- Al3LaSrO7 in Cmm2: r2SCAN Sr RMS displacement per axis at 0 K 0.041 Å, La RMS displacement per axis at 0 K 0.034 Å, Al RMS displacement per axis at 0 K 0.043 Å, O RMS displacement per axis at 0 K 0.058 Å
- InMg2SbO6 in R3: r2SCAN (remark: signs depend on the cell's orientation) piezoelectric stress coefficient e11 -0.24 C/m², piezoelectric stress coefficient e14 0.04 C/m², piezoelectric stress coefficient e15 0.14 C/m², piezoelectric stress coefficient e22 0.13 C/m², piezoelectric stress coefficient e31 -0.30 C/m², piezoelectric stress coefficient e33 -0.41 C/m²
- wurtzite MgSe in P63mc: r²SCAN+rVV10 a-axis thermal pressure coefficient at 300 K 0.86 MPa/K, thermal pressure coefficient along the b axis at 300 K 0.86 MPa/K, thermal pressure slope ∂P_th/∂T along c at 300 K 0.69 MPa/K
- GaAlN2 in I-42d: r2SCAN Ga-projected mean phonon frequency 242 cm⁻¹, Al-projected mean phonon frequency 440 cm⁻¹, N-projected mean phonon frequency 613 cm⁻¹
- CdKAs in P4/nmm: r²SCAN+rVV10 distance between the nearest cadmium and arsenic atoms 2.80 Å, distance between the nearest potassium and arsenic atoms 3.40 Å
- CdRbBr3 in Pnma: r²SCAN+rVV10 and r²SCAN frequency of the most intense IR-active phonon 109 cm⁻¹, integrated intensity of the strongest infrared absorption band 100 km/mol, ΣI_IR 378 km/mol, highest polar LO phonon frequency 185 cm⁻¹
- ScY2SbO7 in Imma: r2SCAN frequency of the most intense IR-active phonon 394 cm⁻¹, integrated intensity of the strongest infrared absorption band 1437 km/mol, ΣI_IR 9961 km/mol, highest polar LO phonon frequency 795 cm⁻¹
- SiS2 in P2_1/c: HSE06 high-frequency relative permittivity 4.24, refractive index n 2.06, optical anisotropy Δn 0.255, normal-incidence reflectivity from ε_∞ 0.120, electronic polarizability 8.52 Å³ per formula unit
- tetragonal perovskite VPbO3: r²SCAN+U Pb RMS displacement per axis at 0 K 0.033 Å, V RMS displacement per axis at 0 K 0.038 Å, O RMS displacement per axis at 0 K 0.060 Å
- SrZn2WN4 in I-42m, electrons: HSE06 + spin-orbit coupling thermoelectric power (TEP) at 600 K with doping of 1e+18 per cubic centimetre -594 μV/K, thermoelectric power (TEP) at 600 K with doping of 1e+19 per cubic centimetre -398 μV/K, thermoelectric power (TEP) at 600 K with doping of 1e+20 per cubic centimetre -216 μV/K, thermoelectric power (TEP) at 600 K with doping of 1e+21 per cubic centimetre -82 μV/K
- WY3B7 in Cmcm, conduction electrons: r²SCAN + spin-orbit coupling (remark: The undoped crystal's own electrons and holes change the coefficient by 10 μV/K or more up to 10²¹ per cm³ at 300 K, up to 10²¹ at 600 K and up to 10²¹ at 900 K, and the second set's often at heavier doping and lower temperature too. Those values hang on the overlap, and on giving electrons and holes the same relaxation time. r2SCAN can close a real gap. HSE06 gives these bands no gap) thermoelectric power (TEP) at 600 K with doping of 1e+18 per cubic centimetre -7 μV/K, thermoelectric power (TEP) at 600 K with doping of 1e+19 per cubic centimetre -7 μV/K, thermoelectric power (TEP) at 600 K with doping of 1e+20 per cubic centimetre -12 μV/K, thermoelectric power (TEP) at 600 K with doping of 1e+21 per cubic centimetre -40 μV/K
- Ga6Ba5O14 in Cmc2_1: r2SCAN frequency of the most intense IR-active phonon 587 cm⁻¹, integrated intensity of the strongest infrared absorption band 1745 km/mol, ΣI_IR 14339 km/mol, highest polar LO phonon frequency 755 cm⁻¹